Calculated properties

| Compound | Symmetry | Theory | Directionally averaged hole effective mass (harmonic mean) [m_e] | G_H [GPa] | VRH Young's modulus [GPa] | Highest Γ-point phonon frequency of the simulation cell [cm⁻¹] | VRH Poisson's ratio | Speed of sound (longitudinal, polycrystalline) [km/s] |
|---|---|---|---|---|---|---|---|---|
| In₃O₁₄ScSi₄ | R3̄m | DFT-PBEsol | 1.283 | 114.4 | 297.6 | 844.6 | 0.300 | 8.335 |